At the rev-vdW-DF2 level, the bond scission of adsorbed CHCHCCH that gives CHCCHC* and H* on rhodium (100) shows a TS C···H distance (bond cleavage) of 1.58 Å, a transition-state imaginary-mode wavenumber with immobile slab atoms, sign dropped of 768 cm-1, a net Bader charge on the adsorbate in the activated complex of -0.60 e and a ZPE correction to the forward barrier of -0.14 eV.